Calculated properties

Al<sub>3</sub>Ru<sub>2</sub> in I4/mmm, He bound to the Al vacancy, most stable of the nonequivalent Al vacancy sites, He with 9 Al and 5 Ru neighbors by r2SCAN -> shortest He-Al distance 2.46 Å, shortest He-Ru distance 2.73 Å, distance of He from the nearest ideal Al site (a vacated one) 0.33 Å